Calculated properties

compound  system  theory  remark  nuclear quadrupole coupling constant C_Q of ¹⁷O [MHz]
amorphous InGaZnO4 (cooled at 270 K/ps)  O atom (bonded to 1 In, 1 Ga and 1 Zn; 2.59 Å from the defect) at an O vacancy holding one H (charge -1; as H on metal; the missing O was bonded to 1 In, 1 Ga and 2 Zn; nearest metals Ga at 1.9 Å, Zn at 2.1 Å, In at 2.3 Å, Ga at 2.4 Å and Zn at 2.5 Å)  LAK on r²SCAN geometries  such values missed their lab check; a learned potential made the glass; metals trap two of the electrons, and in HSE06 such forms are almost never as stable as charge +1  4.54